DFT results

| compound | symmetry | system | theory | semilocal ionization energy [eV] | electron affinity E_ea calculated with a semilocal XC functional [eV] |
|---|---|---|---|---|---|
| (100)-oriented Si2BP surface | I-42d, No. 122 | against: Si | r²SCAN+rVV10 | 4.89 | 4.38 |